First-principles data

crystal; space group; method; result
Ca3Pd4Ge2; C2/m; r²SCAN; "interband imaginary permittivity ε″ at 0.5 eV 61; interband imaginary permittivity ε″ at 0.75 eV 25; interband imaginary permittivity ε″ at 1 eV 25; interband imaginary permittivity ε″ at 1.25 eV 24; interband imaginary permittivity ε″ at 1.5 eV 21; interband imaginary permittivity ε″ at 2 eV 8.8"
CmVO₃; Pnma, #62; r²SCAN+U; "site-projected magnetic moment of curium 6.36 μB; site-projected magnetic moment of V -1.50 μB"
MnIn₂GeO₆; R3, #146; r²SCAN+U; highest spin moment in any atom-centred sphere 4.15 μB
CdBeSe₂; Pmc2₁, #26; r²SCAN with spin–orbit coupling; r²SCAN energy gap with spin-orbit interaction 2.01 eV
RbTl2WCl8; P2/m; r²SCAN+U+rVV10 shifted to the HSE06 gap; "n(0) 2.24; clamped-ion dielectric permittivity ε(∞) 5.03; refractive index at a wavelength of 589 nm 1.90; long-wavelength refractive-index anisotropy 0.479; Δn at 589 nm 0.304; absorption threshold for vertical transitions at α = 1 μm⁻¹ 1.33 eV"
Cu₅Au₂; C2/m, #12; r²SCAN; "number of electrons in occupied 3d states per Cu atom 9.8; copper 3d band centre (filled states only, Fermi level at zero) -2.70 eV; number of electrons in occupied 5d states per Au atom 9.7; gold 5d band centre (filled states only, Fermi level at zero) -5.12 eV"
Li2CeMoF8; P-1; r²SCAN+U; "number of electrons in occupied 5d states per Ce atom 0.9; Ce 5d-band center vs. VBM (occupied states) -6.04 eV; number of electrons in occupied 4f states per Ce atom 1.2; Ce 4f-band center vs. VBM (occupied states) -0.32 eV; number of electrons in occupied 4d states per Mo atom 3.8; Mo 4d-band center vs. VBM (occupied states) -3.67 eV"
Ba₄RhI₂Cl; P2/m, #10; HSE; calculated band gap Eg 0.00 eV
TlMgNpBr6; P-31c; r²SCAN+U; enthalpy of formation -1.64 eV/atom
TbPtSn; Pnma, #62; r²SCAN; incompressibility 119 GPa
Ca₃Sn₂N₂; P2₁/m, #11; r²SCAN; Fermi-level density of states g(EF) in the presence of SOC 0.17 per eV per atom
NiAsO₂; R3̄m, #166; r²SCAN+U; "minimum arsenic–oxygen bond distance d_min 1.88 Å; minimum nickel–oxygen bond distance d_min 2.04 Å"